Simulation summary

Al-doped m-Hf0.5Zr0.5O2 (P21/c), 18.8 cat% Al, with 4.69% compensating O vacancies, stress-free, one quasi-random Hf13Zr13Al6O61 cell | PBEsol | mean static relative permittivity at constant strain 19.6 | minimum principal static dielectric constant (clamped, constant strain) 16.8 | second-largest principal static permittivity at constant strain 20.3 | maximum principal value of the clamped static dielectric tensor (constant strain) 21.8
low-density amorphous structure of InGaZnO4 at 4.75 grams per cubic centimetre, O atom (bonded to 2 In and 1 Ga; 3.16 Å from the defect) at an O vacancy holding two H (charge +2; as one H on metal and a hydroxyl; the missing O was bonded to 1 In, 1 Ga and 1 Zn; nearest metals Ga at 1.8 Å, In at 2.1 Å, Zn at 2.6 Å, Ga at 3.1 Å and Zn at 3.8 Å) | r2SCAN (remark: such values missed their lab check; a learned potential made the glass; the sign means little, as η is near 1) | ¹⁷O C_Q 4.46 MHz | quadrupolar asymmetry 1
ilmenite NdLuO3, stress-free | r²SCAN+rVV10 (remark: not checked against measurements; the ilmenite-type cell's phonons weren't tested) | energy with the perovskite phase taken as zero 348.1 meV per formula unit
amorphous In-Ga-Zn oxide (In:Ga:Zn = 3:1:2), O atom (bonded to 2 In and 1 Ga; 3.72 Å from the defect) at interstitial H (charge -1; as H on metal; nearest metals Zn at 1.7 Å, In at 2.0 Å, Ga at 2.9 Å, Zn at 2.9 Å and Zn at 3.2 Å) | LAK on r²SCAN geometries (remark: such values missed their lab check; a learned potential made the glass; usually not the lowest form at this charge) | ¹⁷O C_Q 4.67 MHz
dissociative electron attachment to gas-phase FeI2 yielding FeI⁻ + I | r²SCAN-D4//ωB97X-D3(BJ) (remark: not checked against measurements) | 0 K thermochemical limit for the reaction 1.62 eV
reactant complex (RC) for the insertion reaction MoOCl3 + SiH2 → MoO(SiH2Cl)Cl2 in the gas phase, doublet | r²SCAN-D4//ωB97X-D3(BJ) (remark: not checked against measurements) | ΔH_298 with respect to the isolated reactants -64.3 kJ/mol
hydroxylated monoclinic HfO2(-111) slab carrying 2.3 bridging and 2.3 terminal OH groups per square nanometer, band of the bend of OH bonded to Hf (the higher in wavenumber of 2 such; one mode per cell) at the reacting site after the step O-H* + HfI4 → O-HfI3* + HI, 1.3 nm² cell | PBEsol (remark: not checked against measurements; the product may have lower forms; rough, from few k-points) | IR intensity per cell summed over both in-plane directions 180 km/mol
C49 hafnium disilicide (space group Cmcm, #63), r2SCAN structure, axes c < a < b | HSE06 | ⟨vF⟩ 7.94 ×10⁵ m/s
the aqueous cleavage of the Ge-O bond of Ge(OH)3-OGe(OH)3 (a cluster model of GeO2) by HCl, 3 further explicit waters, etchant at 1 mol/L, its parts already together, associative path | LC-ωPBE-D3(BJ)/SMD//B3LYP-D4 (remark: this method missed its lab check; in ωB97M-V/SMD it lies below a neighboring minimum, so is no barrier from that side) | Gibbs free energy of the first transition state (Ge-Cl bond formation) relative to the separated reactants at 25 °C 23.4 kJ/mol | Gibbs energy ΔG of transition state 2 (transfer of hydrogen) relative to the infinitely separated reactants at 25 °C 15.5 kJ/mol
gas-phase dissociation 1-C4F8 → CF2CFCF2CF2 + F, parent molecule: octafluoro-1-butene | PBE0-D3(BJ)//ωB97X-D3(BJ) (remark: not checked against measurements) | bond dissociation energy D_0 5.17 eV
alpha-alumina, carbon-on-oxygen substitution (CO), charge +3, spin 1/2, about C1 symmetry, nucleus: Al with 5 O at 1.85 to 1.97 Å and 1 C at 2.18 Å, 2.18 Å from the atom with the most spin | HSE06 (remark: the isotropic part lacks core polarization) | smallest-magnitude principal value of the ²⁷Al hyperfine tensor 6.74 MHz | intermediate-magnitude principal value of the ²⁷Al hyperfine tensor 7.20 MHz | principal ²⁷Al hyperfine coupling of largest magnitude 25.1 MHz
gaseous GeH2(NH3), name: amminedihydridogermanium | ωB97X-D3(BJ) | zero-point vibrational energy 1.432 eV | lowest harmonic frequency 135 cm⁻¹ | largest harmonic wavenumber 3638 cm⁻¹
aqueous cleavage of the Al-O bond of [Al(OH)3-OSi(OH)3]⁻ (a cluster model of a silicate of Al) by acid hydrolysis with H3O⁺, 3 further explicit waters, etchant at 1 mol/L, hydrolysis | r²SCAN-D4/SMD//B3LYP-D4 (remark: this method missed its lab check; the change with temperature is unreliable; the metal has fewer neighbors than in many solids, so may react far more easily than its film; the metal may hold too few waters; ωB97M-V's barriers on metals are below measured ones; forms with a further bridge, which can be much lower, were left out) | per-bond log10 TST rate (rate in s⁻¹) for 1 M etchant at T = 80 °C 6.3 | per-bond log10 TST rate (rate in s⁻¹) for 1 M etchant at T = 160 °C 7.4
Ge (Fd-3m) doped with 0.781 at.% substitutional Te (3.4×10²⁰ cm⁻³), periodic array of neutral dopants, at the undoped r2SCAN lattice, no spin-orbit coupling, conduction band edge taken at L | LAK on r²SCAN geometries (remark: the same calculation in HSE06 missed its lab check; its carriers are neither clearly free nor bound) | calculated Eg(doped) − Eg(undoped), taken between host-like band edges -0.031 eV
gaseous Se(NH2)2 | PBE0-D3(BJ) | d(Se-N), centre to ligand 1.830 angstrom | q_IAO of the central Se 0.46 e | Bader charge of the central Se atom 0.75 e
aqueous cleavage of the Si-O bond of SiF3-OB(OH)3⁻ (a cluster model of borosilicate glass) by F⁻, 3 further explicit waters, etchant at 1 mol/L, associative path | ωB97M-V/C-PCM//B3LYP-D4 (remark: this method missed its lab check; continuum solvation is poor at so high a charge) | Gibbs energy of the third reaction intermediate (adduct) minus the summed Gibbs energies of the individual reactants at 25 °C -10.0 kJ/mol | Gibbs free energy of the fourth transition state (Si-O bond cleavage) relative to the separated reactants at 25 °C 20.7 kJ/mol | Gibbs free energy of the product complex relative to the separated reactants at 25 °C -7.0 kJ/mol
BaAl2Si2 (space group I4/mmm, #139), r2SCAN structure | PBEsol | ⟨vF⟩ 6.47 ×10⁵ m/s
germanium-I, aluminum–nitrogen defect pair (AlGe–NGe), at the measured lattice, charge -2, atom: N with 1 Al at 1.87 Å and 2 Ge at 1.91 to 1.92 Å, part of the defect | r²SCAN ΔSCF (remark: such values missed their lab check; one k-point can split like atoms by about 0.3 eV) | N 1s binding energy minus that of nitrogen substituting for germanium in charge state -1 -0.53 eV | initial-state N 1s binding-energy shift with respect to the N_Ge defect with charge -1 -0.70 eV | final-state contribution to the N 1s core-level shift relative to N on the Ge site in charge state -1 0.17 eV
the gas-phase ion-pair formation e⁻ + SiMe2(OSiMe3)2 → CH3Si(O)(CH3)OSi(CH3)3⁻ + SiMe3⁺ + e⁻, parent molecule: octamethyltrisiloxane | ωB97M-V//ωB97X-D3(BJ) (remark: not checked against measurements) | 0 K thermochemical limit for the reaction 8.76 eV
clean Ru(0001) surface after addition of 5.3 H/nm², recoil ejection of H from the surface, kick along the outward normal to the H atom, which has 3 H-Ru bonds to the surface and is outermost, 0.76 nm² cell at 0 K | r²SCAN molecular dynamics (remark: this method missed its lab check on differences between elements' cohesive energies) | threshold recoil energy 2.96 eV | ratio of threshold recoil energy to frozen-atom removal energy 1.01
amorphous InGaZnO_x (In/Ga/Zn molar ratio 1/3/2), Zn atom (neighbours O at 1.92, 1.94, 1.95 and 2.08 Å; nearest metal Zn at 2.80 Å; 2.45 Å from the defect) at interstitial H (charge 0; as H on metal; nearest metals Zn at 1.9 Å, Zn at 2.5 Å, Ga at 2.5 Å, Zn at 2.7 Å and Ga at 3.0 Å) | r2SCAN (remark: a learned potential made the glass; the structure isn't a minimum in HSE06; the isotropic part lacks core polarization; this form is never the stable one in HSE06) | isotropic ⁶⁷Zn hyperfine coupling constant -10.5 MHz | ⁶⁷Zn HFC tensor principal value of least magnitude -9.6 MHz | intermediate-magnitude principal value of the ⁶⁷Zn hyperfine tensor -10.8 MHz | largest-magnitude principal component of the zinc-67 hyperfine interaction -11.0 MHz
the reaction Ta(CH3O)2(NH3)* → Ta(CH3O)(NH3)* + CH3O* on N-terminated ε-TaN(10-11) | harmonic transition-state theory on RPBE//rev-vdW-DF2 | log10(kf/s⁻¹) at 200 °C 4.6 | log10(kf/s⁻¹) at 300 °C 6.2 | log10(kf/s⁻¹) at 400 °C 7.3 | log₁₀(k_−1/s⁻¹), reverse step, per site with θ = 1 for each reacting adsorbate, T = 300 °C 3.8
Pt3Ge2 (space group Cmcm), r2SCAN structure, axes a < c < b | PBEsol + Boltzmann transport with a constant relaxation time (remark: the same calculation in r2SCAN missed its lab check on Hall coefficients for a constant mean free path; a component's sign depends on the scattering that is assumed) | ordinary Hall coefficient for B ∥ a and ωcτ ≪ 1 at 295 K (RH < 0 for electrons) -0.537 ×10⁻¹⁰ m³/C | 295 K ordinary Hall coeff. (low field, B along b, − for electrons, + for holes) -1.82 ×10⁻¹⁰ m³/C | ordinary Hall resistivity per unit field ρH/B at 295 K for weak B along c (negative for electron-like conduction) -0.166 ×10⁻¹⁰ m³/C | low-field ordinary Hall constant at 295 K, averaged over field directions (positive if hole-like) -0.842 ×10⁻¹⁰ m³/C
amorphous ZrO2, reaction Zr-O + NH3 → Zr-NH2 + H-O of one molecule with one Zr-O bond, at the bond with the lowest transition state found | PBE0-D3(BJ) on r²SCAN+rVV10 geometries (remark: barely checked against measurements; a learned potential made the glass; probably about 0.2 eV too low, to judge by coupled cluster on molecules; the search is unsure in glasses with a metal; the molecule may have easier ways to react; the attacked bond doesn't fully break; includes the molecule's move from another atom, where it may react more easily) | transition-state energy above the molecule's lowest state beside the bond 0.64 eV
reactant complex for gas-phase abstraction from RuF5 by atomic hydrogen to give RuF4 and HF, quintet | PW6B95-D3(BJ)//ωB97X-D3(BJ) (ωB97X-V for some structures) (remark: not checked against measurements) | ΔH_298 with respect to the isolated reactants -35.4 kJ/mol
hydrogen at an interstitial site near the junction of monoclinic-phase ZrO2(001) and amorphous SiO2, 0.9 Å into the amorphous SiO2 from interface 1, bonded to 1 O at charge +1, bonded to 1 Si at charge -1 | TASK (remark: one site in one model; shallow levels aren't counted; includes a wider rearrangement of the stack; its depth differs with its charge) | stable charge state (EF at VBM of monoclinic ZrO2) 1 e | stable charge with the Fermi level at the CBM of monoclinic ZrO2 -1 e
rutile TiO2 with 2 Bi for Ti and 1 O vacancy in 12 formula units, lowest arrangement found, stress-free, space group Pm, the ideal rutile cell's axes a ≤ b | PBEsol (remark: not checked against measurements; the rutile cell is partly reconstructed; the rutile cell can't hold a distortion that may lower it; functionals disagree on whether it's polar; undoped rutile TiO2 comes out much too soft; includes local shifts around the defects) | average polar shift of Ti in the a direction 0.065 angstrom | mean Ti polar displacement along the b axis 0.065 angstrom | average Ti polar off-centering along c 0.045 angstrom
hafnon (hafnium silicate), hafnium vacancy (VHf), charge -3, spin 1/2, about Cs symmetry, nucleus: Si with 4 O at 1.60 to 1.69 Å, 1.69 Å from the atom with the most spin | HSE06 (remark: this charge is never the stable one; the isotropic part lacks core polarization) | ²⁹Si principal hyperfine coupling constant (smallest in magnitude) 31.0 MHz | intermediate-magnitude principal value of the ²⁹Si hyperfine tensor 33.6 MHz | ²⁹Si principal hyperfine coupling constant of largest magnitude 34.3 MHz
reactant complex (RC) for the insertion reaction AlH(CH3)2 + SiH2 → AlH(SiH2CH3)(CH3) in the gas phase, singlet | r²SCAN-D4//ωB97X-D3(BJ) (remark: not checked against measurements) | ΔH_298 with respect to the isolated reactants -204.6 kJ/mol
Zr2Al2O7 with an amorphous structure, one He atom, at one cell's bottleneck, in a ring of 3 Al, 1 Zr and 4 O atoms, centred 1.66 Å from the nearest atom of the undisturbed glass, closest contact He to O 1.97 Å | rev-vdW-DF2 on r²SCAN+rVV10 geometries (remark: not checked against measurements; a learned potential made the glass) | permeation barrier (highest point on the lowest-barrier path through the glass, relative to the free gas) 2.00 eV | overall diffusion barrier along the optimal minimum-energy path (MEP) through the glass, referenced to the lowest-energy site 1.80 eV
gas-phase reaction CF2CCHCCF → CF2CCCCF + H | a collision-limit estimate on ωB97M-V//PBE0-D3(BJ) with Lindemann falloff (remark: not checked against measurements) | log10 of an upper bound on the rate constant in s⁻¹ at 300 °C, in 100 Pa of N2 -14.7
Cl substituting for Si at the coincidence interface of B20 CoSi(001) with N-terminated TiN(111), substituting for Si 0.8 Å from the interface plane, one solute atom per 1.15 nm², matched at 6:15 surface cells, rotated by 0°, TiN strained by 1.5% and -2.4% | r2SCAN (remark: not checked against measurements; an idealized interface, with no sites tried inside the TiN; the host has moments that may be an artifact; the interface was relaxed in a higher electronic state) | solute segregation energy, referenced to a substitutional site in bulk CoSi (negative values favour segregation) -2.49 eV